First-principles data

Within r2SCAN, LiAcCd2O4 (Cmcm) is found to have a nearest-neighbour Li–O distance of 1.88 Å, a nearest-neighbour Cd–O distance of 2.22 Å and a nearest-neighbour Ac–O distance of 2.58 Å.

Within r2SCAN+rVV10, hexagonal GdDyH2Br4 (P-6m2, No. 187) is found to have a nearest-neighbour Dy–H distance of 2.21 Å, a nearest-neighbour Gd–H distance of 2.21 Å, a nearest-neighbour Dy–Br distance of 2.91 Å and a nearest-neighbour Gd–Br distance of 2.94 Å.

tetragonal NaPdH2 (sodium palladium hydride) (P4/mmm, No. 123) was studied in r2SCAN, where its nearest-neighbour Pd–H distance equals 1.77 Å and its nearest-neighbour Na–H distance equals 2.47 Å.

Within r2SCAN+rVV10, orthorhombic HgBiAs (mercury bismuth arsenide) (Cmcm, No. 63) is found to have a nearest-neighbour Bi–As distance of 2.87 Å and a nearest-neighbour Hg–As distance of 2.90 Å.

tetragonal intermetallic Pd5Pt2Cu (I4/mmm, No. 139) was studied in r2SCAN, where its nearest-neighbour Pd–Cu distance equals 2.70 Å, its distance between nearest palladium atoms equals 2.70 Å and its distance between nearest platinum atoms equals 2.75 Å.

trigonal Pa9O2N14 (P-3, No. 147) was studied in r2SCAN, where its nearest-neighbour Pa–N distance equals 2.24 Å and its nearest-neighbour Pa–O distance equals 2.30 Å.

Within r2SCAN, tetragonal intermetallic Sc4Ir5Zn (P4/mmm, No. 123) is found to have a nearest-neighbour Ir–Zn distance of 2.66 Å and a nearest-neighbour Sc–Ir distance of 2.74 Å.

Ra2NiPuO6 (Fm-3m) was studied in r2SCAN+U, where its nearest-neighbour Pu–O distance equals 2.08 Å, its nearest-neighbour Ni–O distance equals 2.12 Å and its nearest-neighbour Ra–O distance equals 2.97 Å.

Within r2SCAN+rVV10, monoclinic Cs2SiSe3 (C2/m, No. 12) is found to have a nearest-neighbour Si–Se distance of 2.22 Å and a nearest-neighbour Cs–Se distance of 3.53 Å.

rhombohedral SrLa6OsI12 (strontium lanthanum osmium iodide) (R-3, No. 148) was studied in r2SCAN+rVV10, where its nearest-neighbour La–Os distance equals 2.86 Å, its nearest-neighbour La–I distance equals 3.25 Å and its nearest-neighbour Sr–I distance equals 3.26 Å.

Within r2SCAN, orthorhombic CaPdSi2 (calcium palladium silicide) (Immm, No. 71) is found to have a distance between nearest silicon atoms of 2.28 Å, a nearest-neighbour Pd–Si distance of 2.43 Å and a nearest-neighbour Ca–Si distance of 2.96 Å.

Y6SbP2Te3 (C2/m) was studied in r2SCAN+rVV10, where its nearest-neighbour Y–P distance equals 2.77 Å, its nearest-neighbour Y–Sb distance equals 2.98 Å and its nearest-neighbour Y–Te distance equals 3.04 Å.

Ca2Cu15Ga2 (R-3m) was studied in r2SCAN, where its distance between nearest copper atoms equals 2.45 Å, its distance between nearest gallium atoms equals 2.54 Å and its nearest-neighbour Ca–Cu distance equals 3.01 Å.

Within r2SCAN, Y2RhGe2 (C2/m) is found to have a nearest-neighbour Rh–Ge distance of 2.48 Å and a nearest-neighbour Y–Ge distance of 2.99 Å.

monoclinic Tl2VF6 (thallium vanadium fluoride) (C2/m, No. 12) was studied in r2SCAN+U, where its nearest-neighbour V–F distance equals 1.81 Å and its nearest-neighbour Tl–F distance equals 2.92 Å.

Within r2SCAN, phase III TlNO3 is found to have a nearest-neighbour N–O distance of 1.24 Å and a nearest-neighbour Tl–O distance of 2.91 Å.

Within r2SCAN+rVV10, triclinic C7H5KO5S (P-1, No. 2) is found to have a nearest-neighbour H–O distance of 1.00 Å, a nearest-neighbour H–C distance of 1.08 Å, a nearest-neighbour C–O distance of 1.22 Å, a distance between nearest carbon atoms of 1.38 Å, a nearest-neighbour O–S distance of 1.45 Å and a nearest-neighbour K–O distance of 2.63 Å.

Within r2SCAN+rVV10, orthorhombic Bi2CuSbSe5 (Cmc21, No. 36) is found to have a nearest-neighbour Cu–Se distance of 2.41 Å, a nearest-neighbour Sb–Se distance of 2.65 Å and a nearest-neighbour Bi–Se distance of 2.77 Å.

orthorhombic LaZn3As3 (lanthanum zinc arsenide) (Pnma, No. 62) was studied in r2SCAN, where its nearest-neighbour Zn–As distance equals 2.46 Å and its nearest-neighbour La–As distance equals 3.06 Å.

orthorhombic intermetallic BaIrZn3 (Imma, No. 74) was studied in r2SCAN, where its nearest-neighbour Ir–Zn distance equals 2.44 Å and its nearest-neighbour Ba–Zn distance equals 3.44 Å.

Within r2SCAN, orthorhombic intermetallic SrLa3Ru (Cmmm, No. 65) is found to have a nearest-neighbour La–Ru distance of 2.72 Å and a nearest-neighbour Sr–La distance of 4.03 Å.

α-BiB3O6 (C2) was studied in r2SCAN, where its nearest-neighbour B–O distance equals 1.34 Å and its nearest-neighbour Bi–O distance equals 2.11 Å.

rhombohedral intermetallic Au6Ga (R-3, No. 148) was studied in r2SCAN, where its nearest-neighbour Au–Ga distance equals 2.65 Å.

Within r2SCAN, tetragonal intermetallic Zr2RhIn (P4/mmm, No. 123) is found to have a nearest-neighbour Zr–Rh distance of 2.84 Å and a distance between nearest indium atoms of 3.09 Å.

Within r2SCAN, tetragonal intermetallic Cu2CoGa (P4/mmm, No. 123) is found to have a nearest-neighbour Co–Ga distance of 2.54 Å and a distance between nearest copper atoms of 2.54 Å.

Within r2SCAN+rVV10, C2H9ClFeN3O3S (P-1) is found to have a nearest-neighbour O–H distance of 0.98 Å, a nearest-neighbour N–H distance of 1.04 Å, a nearest-neighbour C–H distance of 1.09 Å, a nearest-neighbour O–N distance of 1.17 Å, a nearest-neighbour Fe–N distance of 1.63 Å and a nearest-neighbour C–S distance of 1.83 Å.

hexagonal YTiGe3 (yttrium titanium germanide) (P63/mmc, No. 194) was studied in r2SCAN, where its distance between nearest germanium atoms equals 2.51 Å, its nearest-neighbour Ti–Ge distance equals 2.57 Å and its nearest-neighbour Y–Ge distance equals 3.11 Å.

Within r2SCAN, tetragonal LiMgCdF6 (lithium magnesium cadmium fluoride) (P42nm, No. 102) is found to have a nearest-neighbour Mg–F distance of 1.98 Å, a nearest-neighbour Li–F distance of 2.01 Å and a nearest-neighbour Cd–F distance of 2.13 Å.

monoclinic Zn2NpO2(PO4)2 (C2/m, No. 12) was studied in r2SCAN+U, where its nearest-neighbour P–O distance equals 1.53 Å, its nearest-neighbour Np–O distance equals 1.84 Å and its nearest-neighbour Zn–O distance equals 2.03 Å.

orthorhombic MoO(P2O7) (Pnma, No. 62) was studied in r2SCAN, where its nearest-neighbour P–O distance equals 1.45 Å and its nearest-neighbour Mo–O distance equals 1.66 Å.

trigonal TlCaLaBr6 (thallium calcium lanthanum bromide) (P-31c, No. 163) was studied in r2SCAN+rVV10, where its nearest-neighbour Ca–Br distance equals 2.89 Å, its nearest-neighbour La–Br distance equals 2.94 Å and its nearest-neighbour Tl–Br distance equals 3.28 Å.

Within r2SCAN, AcH2F6 (C2/m) is found to have a nearest-neighbour H–F distance of 1.03 Å, a distance between nearest fluorine atoms of 1.93 Å and a nearest-neighbour Ac–F distance of 2.54 Å.